First-principles data

amorphous In-Ga-Zn oxide (In:Ga:Zn = 5:1:3), random O atom, defect-free by r²SCAN with half a core hole (remark: such values missed their lab check; a learned potential made the glass) => site-averaged O K-edge XANES centroid (48 sites, range 528–548 eV, broadening 1 eV, aligned to the experimental ZnO peak) 538.63 eV, O K-edge absorption centroid (528–548 eV, 1 eV broadening, calibrated to the measured ZnO peak, minimum over 48 sites) 537.92 eV, centroid energy E_c of the O K-edge X-ray absorption spectrum (integration window 528–548 eV, 1 eV broadening, measured ZnO peak as energy calibrant, largest value for 48 sites) 539.29 eV, 1σ of the O K-edge XANES centroid (N = 48 sites) 0.28 eV, centroid of the O K-edge X-ray absorption spectrum from 528 to 548 eV, broadened by 1 eV, aligned to the experimental peak of ZnO and averaged over the 6 O sites coordinated by 2 In and 1 Ga 538.76 eV